[r2SCAN] chromium arsenide CrAs2 [Cmc2_1, no. 36], (010)-oriented surface, 11.3 Å thin film: surface energy per unit area = 0.9 J m⁻²